Formula & Symmetry & System & Method & Remark & Result \\
\hline
rock salt ZnO with Li on 4.17% of the cation sites and Al on 4.17% of the cation sites & - & stress-free, one quasi-random Zn44Li2Al2O48 cell & r2SCAN+rVV10 & not checked against measurements & lattice constant a 4.238 Å \\
HfZrO4 & P-1 & Sc on Hf's site, an ordered alloy & DD-RSH-CAM & less sure for a partly filled d or f shell; this method missed its lab check & transition level above valence band (+1/-1) 1.67 eV; transition level below conduction band (+1/-1) 4.85 eV \\